Simulation summary

When a •Si≡O_3 centre near the Si(001)/SiO2 interface (model 3) (3.6 Å into the amorphous SiO2 from interface 2, total charge 0, reaction: Si-H + HF → Si-F + H2) is calculated with HISS (remark: one path at one site in one model; more than one step, with one saddle converged; not checked against measurements), the saddle-point energy measured from the neutral passivated site and a gas-phase HF molecule at infinite separation is 1.51 eV.